DFT results

| formula | case | functional | remark | work function [eV] |
|---|---|---|---|---|
| NbSe<sub>4</sub>W | 2D sheet, on the lattice of NbWS4 | DFT (PBE) | - | 5.31 |
| S<sub>2</sub>Se<sub>2</sub>SnTi | 2D sheet | hybrid DFT (HSE06) | doubtful: this k-mesh is coarse for a metal | 6.01 |
| AgGaSSe | sheet | PBE+D4 | doubtful | 5.29 |
| AsCrSe<sub>4</sub> | 2D sheet, +3% biaxial strain in its plane | DFT (LDA) | - | 5.86 |
| FeTe | 2D sheet | HSEsol | doubtful: this k-mesh is coarse for a metal | 5.06 |
| CuO | 2D sheet | MS2 | - | 4.65 |
| HfSe<sub>2</sub>Te<sub>2</sub>V | 2D sheet, on the lattice of HfTaSe2Te2 | DFT (PBEsol) | doubtful | 5.13 |
| Br<sub>4</sub>LaNd | 2D sheet | DFT (PBEsol) | - | 3.84 |